Calculated properties

Calculations on substitutional Sb in S (P3_121) (1 in 27) with GGA-PBE yield a doped-site bond distance d_avg, averaged over the 2 nearest neighbours of 2.467 angstrom and a relative change in volume per atom of 4.558 %.
With GGA-PBEsol, we obtain for a Bi atom occupying a Se lattice site (site 3 of 5) in TeSe5 (P1) (1 in 25) (remark: doubtful: the cells may differ in a second way, such as a distortion that only some of them made, so their differences needn't come from the stated change) a doped-site bond distance d_avg, averaged over the 2 nearest neighbours of 2.861 angstrom.